First-principles data

compound & symmetry & functional & remark & top optical phonon [cm-1] \\
\hline
PtGaSi & F-43m & PET-MAD-S 1.6 (machine-learned potential) & without LO-TO splitting & 226 \\